Computed values

AlMo4Te4Se4 (F-43m) by DFT (r2SCAN) => gap slope with pressure -17.5 meV/GPa, calculated gap slope with log volume 1.13 eV, calculated least direct gap slope with log volume 0.73 eV, log moment slope with log volume 0.60, hydrostatic bulk modulus 64.6 GPa
Ca2VWO6 (P2_1/c) by hybrid DFT (HSE06) => calculated band gap 1.29 eV
AgPbF6 (P-1) by r²SCAN shifted to the HSE06 gap => onset of direct absorption at 1 per μm 2.82 eV, calculated onset above band gap 0.04 eV, onset of direct absorption at 10 per μm 2.95 eV, direct absorption at 589 nm 0.00 per μm, efficiency of an ideal solar cell 0.5 μm thick by direct absorption 5.6 %
C6H14CuN2O5 (C2/c) by r²SCAN+rVV10 => electrons per atom (filled shells, C 2p) 2.6, band centre from the valence band top (filled shells, C 2p) -5.75 eV, electrons per atom (filled shells, O 2p) 4.8, band centre from the valence band top (filled shells, O 2p) -4.26 eV
RbNa2PuF6 (R3) by r²SCAN+U => calculated band gap 2.13 eV
NaLiCaI4 (Imma) by r²SCAN+rVV10 => mean Bader charge (Na) 0.86 e, mean Bader charge (Li) 0.90 e, mean Bader charge (Ca) 1.53 e, mean Bader charge (I) -0.82 e
BiSc6Se3 (P2_1/m) by DFT (r2SCAN) => field gradient Vzz (Bi) -23.6 ×10²¹ V/m², field gradient's asymmetry (Bi) 0.36, quadrupole coupling size (Bi) 241 MHz, highest NQR line (Bi) 39.7 MHz
La6Sb3As2Te (C2/m) by r²SCAN+rVV10 => elastic constant (C11) 144 GPa, elastic constant (C12) 20.8 GPa, elastic constant (C13) 24.2 GPa, elastic constant (C22) 109 GPa, elastic constant (C23) 58.8 GPa, elastic constant (C33) 105 GPa
Mg2Ag2Sn (P4/mbm) by DFT (r2SCAN) => field gradient Vzz (Sn) 4.75 ×10²¹ V/m², field gradient's asymmetry (Sn) 0.00
NbAuAl2 (P4/mmm) by DFT (r2SCAN) => volume 16.1 Å³/atom
C10H5F5Fe (P2_1/m), Mössbauer signal from 57Fe nuclei by r²SCAN+rVV10 => isomer shift against α-iron (Fe) 0.36 mm/s, quadrupole splitting (Fe) 2.64 mm/s, field gradient Vzz (Fe) 15.9 ×10²¹ V/m², field gradient's asymmetry (Fe) 0.01
Cs2VOF4·H2O (C2/c) by hybrid DFT (HSE06) => calculated band gap 4.18 eV
Rh5In4Sn (P4/mmm) by DFT (r2SCAN) => absorption of a small sphere in water (400 to 700 nm) 19 μm²/μm³, absorption of a small sphere in water (700 to 1350 nm) 7.6 μm²/μm³
FeZn7 (Fm-3m) by r²SCAN + SOC => spin magnetisation 0.25 T
Cs2RbScBi2 (Ibam) by r²SCAN+rVV10 => field gradient Vzz (Cs) 7.20 ×10²¹ V/m², field gradient's asymmetry (Cs) 0.77, quadrupole coupling size (Cs) 0.597 MHz, highest NQR line (Cs) 0.120 MHz, field gradient Vzz (Rb) -7.96 ×10²¹ V/m², field gradient's asymmetry (Rb) 0.00
Zr6Co16Si7 (Fm-3m) by DFT (r2SCAN) => mean Bader charge (Zr) 1.48 e, mean Bader charge (Co) -0.49 e, mean Bader charge (Si) -0.15 e